Formula, Functional, Result
Pd(110)/LaRh(010), r2SCAN+rVV10, W_sep 3.66 J/m2; smallest cross-interface atomic separation 2.71 Å; Φ(film) − Φ(substrate) 1.98 eV
Al3Sc(111) on an Al2O3(0001) (corundum structure) substrate, r2SCAN+rVV10, separation between the metal and substrate slabs 2.21 Å
hexagonal BN(0001)/InGaO3(0001), r2SCAN+rVV10, W_sep 0.208 J/m2; smallest cross-interface atomic separation 2.80 Å; interface dipole potential 1.39 eV
Ba3In2O6(001)/PbTe(100), r2SCAN+rVV10, W_sep 0.511 J/m2; smallest cross-interface atomic separation 2.42 Å; interface dipole potential -1.58 eV